| Formula | Theory | Intramolecular Sc–C bond length of the adsorbed species [Å] | C–C bond distance in the adsorbate [Å] |
|---|---|---|---|
| Sc(CH3NC(CH3)NCH2) adsorbed on Sc/Si-terminated ScSi(010) (axes c < a < b) | rev-vdW-DF2 | 2.54 | 1.49 |